At the r²SCAN level, Co5 Ni1 (space group No. 65) shows a volume per atom of 10.8 Å³/atom.

At the r²SCAN level, Al2 Mg3 O8 Si1 (space group No. 8) (+1% biaxial strain in (010), no Poisson relaxation) shows an avg. NN distance r$_{NN}$ of 1.849 Å, a shortest center-to-vertex distance in the Mg coordination polyhedron of 1.892 Å and a longest Mg bond length in the first coordination shell of 2.057 Å.

According to r²SCAN, Ba2 Ge1 Te3 (space group No. 164) has a m$_e$* of 0.27 m0.

At the GW (G0W0 from r2SCAN) level, As1 Hg1 Sb1 Sr2 (space group No. 36) ((001) biaxial strain, ε = -0.5%) shows a calculated band gap of 0.45 eV.